Formula; Symmetry; Case; Method; Remark; Defect formation energy [eV]
rhombohedral P₄Te₃; #166; neutral Te-on-P antisite defect (3-fold site), Te-rich limit, 28-atom supercell; PET-OMat-S (machine-learned potential); doubtful: it includes the strain energy of another functional's geometry; 0.7